First-principles data

When substitutional K on the W site in amorphous W64B20N16 (site average) is calculated with RPBE on r²SCAN geometries (remark: not checked against measurements; a learned potential made the glass), the substitution energy relative to bulk K and bulk W is 5.07 eV.

When Au on Ti's site in amorphous TiB2 (mean over sites) is calculated with DFT (r2SCAN) (remark: not checked against measurements; a learned potential made the glass), the substitution energy relative to bulk Au and bulk Ti is 3.28 eV.

We ran RPBE on rescaled rev-vdW-DF2 geometries on tungsten replacing one tantalum atom 3.3 Å below the nitrogen-terminated (10-11) face of ε-phase TaN (remark: the same calculation in rev-vdW-DF2 missed its lab check on pure metals) and found that its reaction energy ΔE for host + W(s) → W-substituted host + Ta(s) is 1.42 eV.

We ran rev-vdW-DF2 on one Ni dopant at a first-layer Ru lattice site of the Ru(10-11) slab (remark: this method missed its lab check on pure metals) and found that its substitutional formation energy referenced to ferromagnetic solid Ni and to solid Ru is -0.27 eV and its energy of segregation from the corresponding site 4.4 Å deep to this site (negative if favorable) is -0.64 eV.

When one Ir atom replacing one Si atom 2.7 Å under the Si-terminated (011) face of IrSi (indices refer to a cell with b < a < c) is calculated with RPBE on rescaled rev-vdW-DF2 geometries (remark: the same calculation in rev-vdW-DF2 missed its lab check on pure metals; a whole plane shifted sideways, so it may depend on the slab's size), the reaction energy ΔE for host + Ir(s) → Ir-substituted host + Si(s) is 3.43 eV.

When substitutional Ni on the Si site 4.5 Å below the Mo/Si-terminated (110) surface of tetragonal MoSi2 is calculated with rev-vdW-DF2 (remark: this method missed its lab check on pure metals), the substitutional formation energy referenced to ferromagnetic solid Ni and to solid Si is 1.73 eV.

We ran RPBE on rescaled rev-vdW-DF2 geometries on the Sc-terminated ScSi(010) slab with one Mg atom substituted for Sc in its uppermost atomic plane (unit-cell axes c < a < b) (remark: the same calculation in rev-vdW-DF2 missed its lab check on pure metals) and found that its reaction energy ΔE for host + Mg(s) → Mg-substituted host + Sc(s) is 1.19 eV.

When a single Zr-for-Si substitution in the terminating Co/Si plane of CoSi2(110) is calculated with r²SCAN+rVV10 on rescaled rev-vdW-DF2 geometries (remark: the same calculation in rev-vdW-DF2 missed its lab check on pure metals), the reaction energy ΔE for host + Zr(s) → Zr-substituted host + Si(s) is -0.29 eV and the energy of segregation from the corresponding site 3.8 Å deep to this site (negative if favorable) is -0.97 eV.

When one S atom replacing one Si atom 5.3 Å under the Si-terminated (021) face of ZrSi2 (unit-cell axes c < a < b) is calculated with r²SCAN+rVV10 on rescaled rev-vdW-DF2 geometries (remark: the same calculation in rev-vdW-DF2 missed its lab check on pure metals), the E_sub (S from H2S(g) − H2(g), Si to Si(s)) is -0.02 eV.

We ran RPBE on rescaled rev-vdW-DF2 geometries on Nb(110) with one Nb atom 2.2 Å below the surface replaced by H (H at the side of the vacancy, vacancy formation included) (remark: the same calculation in rev-vdW-DF2 missed its lab check on pure metals; metastable, as a structure with a displaced host atom lies over 1 eV lower) and found that its energy to substitute H for Nb, with H from ½ H2(g) and Nb returned to Nb(s) is 2.21 eV and its energy of segregation from the corresponding site 4.6 Å deep to this site (negative if favorable) is 0.16 eV.

When Pd(100) with one Pd atom 1.9 Å below the surface replaced by Zr is calculated with rev-vdW-DF2 (remark: this method missed its lab check on pure metals), the reaction energy ΔE for host + Zr(s) → Zr-substituted host + Pd(s) is -4.22 eV and the energy of segregation from the corresponding site 3.9 Å deep to this site (negative if favorable) is -0.26 eV.

When substitutional P on the Ti site in amorphous TiSi (site average) is calculated with DFT (r2SCAN) (remark: not checked against measurements; a learned potential made the glass), the substitution energy relative to bulk P and bulk Ti is 1.27 eV.

When substitutional Ag replacing one N atom at a depth of 2.1 Å beneath the TiN(100) surface is calculated with rev-vdW-DF2 (remark: this method missed its lab check on pure metals), the substitution energy of Ag for N, Ag from solid Ag, N returned to gaseous NH3 minus 3/2 H2 is 7.98 eV and the energy of segregation from the corresponding site 4.3 Å deep to this site (negative if favorable) is -0.13 eV.

When Pd in place of one Mo atom 1.4 Å below the Mo(100) surface is calculated with rev-vdW-DF2 (remark: this method missed its lab check on pure metals), the reaction energy ΔE for host + Pd(s) → Pd-substituted host + Mo(s) is 0.63 eV and the energy of segregation from the corresponding site 4.6 Å deep to this site (negative if favorable) is -0.14 eV.

We ran BEEF-vdW on rescaled rev-vdW-DF2 geometries on Sc in place of one Co atom 0.9 Å below the Co/Si-terminated CoSi(100) surface (Sc relaxes off the site) (remark: the same calculation in rev-vdW-DF2 missed its lab check on pure metals; the clean slab may be magnetic) and found that its substitution energy of Sc for Co relative to solid Sc and ferromagnetic bulk Co is -0.17 eV.

When Ta in place of one Ti atom 1.0 Å below the Si-terminated C49-TiSi2(021) surface (axes a < c < b) is calculated with r²SCAN+rVV10 on rescaled rev-vdW-DF2 geometries (remark: the same calculation in rev-vdW-DF2 missed its lab check on pure metals; the real surface would probably be partly covered by its own adatoms), the reaction energy ΔE for host + Ta(s) → Ta-substituted host + Ti(s) is 0.49 eV and the energy of segregation from the corresponding site 4.5 Å deep to this site (negative if favorable) is -0.09 eV.

We ran RPBE on r²SCAN geometries on substitutional Zr on the Ta site in amorphous Ta50N32O18 (site average) (remark: not checked against measurements; a learned potential made the glass) and found that its substitution energy relative to bulk Zr and bulk Ta is -0.67 eV.

When the C_Ti defect 0.8 Å beneath the Si/Ti-terminated (210) surface of TiSi (b < c < a setting, C moves off the lattice site on relaxation) is calculated with r²SCAN+rVV10 on rescaled rev-vdW-DF2 geometries (remark: the same calculation in rev-vdW-DF2 missed its lab check on pure metals; run without spin, though it may be magnetic; metastable, as the impurity lies lower away from the site), the substitutional defect formation energy (μ_C from gaseous CH4 minus 2 H2, μ_Ti from bulk solid Ti) is 5.47 eV and the energy of segregation from the corresponding site 5.1 Å deep to this site (negative if favorable) is -0.58 eV.

We ran DFT (r2SCAN) on substitutional Si on the Ta site in amorphous Ta39Al14N47 (site average) (remark: not checked against measurements; a learned potential made the glass) and found that its substitution energy relative to bulk Si and bulk Ta is 1.97 eV.

When the Ir_Si defect 5.1 Å beneath the Si/Ti-terminated (0001) surface of Ti5Si3 is calculated with RPBE on rescaled rev-vdW-DF2 geometries (remark: the same calculation in rev-vdW-DF2 missed its lab check on pure metals; run without spin, though it may be magnetic), the reaction energy ΔE for host + Ir(s) → Ir-substituted host + Si(s) is 0.67 eV.

When the ferromagnetic Ni(100) surface with one top-plane Ni atom replaced by Si is calculated with RPBE on rescaled rev-vdW-DF2 geometries (remark: the same calculation in rev-vdW-DF2 missed its lab check on pure metals), the substitution energy of Si for Ni relative to solid Si and ferromagnetic bulk Ni is -1.65 eV and the energy of segregation from the corresponding site 5.2 Å deep to this site (negative if favorable) is -0.15 eV.

When one niobium atom replacing a host atom 1.9 Å beneath the (0001) face of ferromagnetic cobalt is calculated with RPBE on rescaled rev-vdW-DF2 geometries (remark: the same calculation in rev-vdW-DF2 missed its lab check on pure metals), the substitution energy of Nb for Co relative to solid Nb and ferromagnetic bulk Co is 0.19 eV and the energy of segregation from the corresponding site 4.0 Å deep to this site (negative if favorable) is -0.06 eV.

When substitutional Hf on the Cu site in amorphous Cu50Zr50 (site average) is calculated with RPBE on r²SCAN geometries (remark: not checked against measurements; a learned potential made the glass), the substitution energy relative to bulk Hf and bulk Cu is 1.16 eV.

When substitutional Pd on one Al site 4.7 Å below the Al-terminated θ-CuAl2(001) surface is calculated with BEEF-vdW on rescaled rev-vdW-DF2 geometries (remark: the same calculation in rev-vdW-DF2 missed its lab check on pure metals), the reaction energy ΔE for host + Pd(s) → Pd-substituted host + Al(s) is -0.80 eV.